Calculated properties

At the DFT (LDA) level, awaruite (FeNi$_{3}$) (-1.5% biaxial strain in the (001) plane) (remark: doubtful: it includes the strain energy of another functional's geometry) shows a ΔE vs. the undeformed cell of -11.99 meV per atom.
According to GFN1-xTB (tight binding), Sn3Ge (P-4m2) has an average volume per atom of 31 A^3/atom.